Simulation summary

Q: What does HSEsol give for K3AlH6 [P21/c]?
A: The formation energy per atom is -0.28 eV/atom.

Task: estimate the r2SCAN meta-GGA result for Ag8In8AsTe7S7At [P1].
Answer: volume per atom 29.5 Å³ per atom

Q: What does r2SCAN meta-GGA give for Ca4H5(NH)(NH2) [Pmc21]?
A: The high-frequency dielectric constant ε_∞ (r2SCAN) is 3.60.

Task: estimate the r2SCAN+rVV10 result for trigonal Mg3 Si2 Te6 [P3̄1c].
Answer: formation energy per atom -0.61 eV/atom

Task: estimate the r2SCAN meta-GGA result for a (1 0 1) slab of orthorhombic B1 C1 Hf1 Ta1 [Cmcm].
Answer: surface energy per unit area 2.39 J/m^2

Task: estimate the r2SCAN meta-GGA result for a neutral Pt-site vacancy in rhombohedral Mg12 Pt8 Zn5 [R3m] (Pt-rich).
Answer: E_form 0.15 eV

Q: What does r2SCAN meta-GGA give for monoclinic As1 Ge1 [C2/m]?
A: The calculated density is 4.59 g cm⁻³ and the cohesive energy (E_coh) is 3.43 eV/atom.
In experiments on As1 Ge1 (tetragonal high-pressure phase (distorted NaCl), quenched, I4mm), the density is 6.1 g/cm³ (X-ray density).

Task: estimate the r2SCAN meta-GGA result for monoclinic Bi1 La1 O4 [P2₁].
Answer: formation energy per atom -2.15 eV/atom